Crystal & System & Method & Electron affinity χ [eV] \\
\hline
phase Egg (AlSiO3(OH)) & (001) facet, outermost layer O, subsurface SiH, from the bulk band edges & r2SCAN & 0.20 \\